Simulation summary

With rev-vdW-DF2, we obtain for EtSH adsorbed on bare WC(0001), ending in W (molecular adsorption, coverage 1.14 nm⁻²) (remark: at best metastable, as a reacted form is lower in r2SCAN+rVV10) a shortest adsorbate–surface S–W distance of 2.44 angstrom.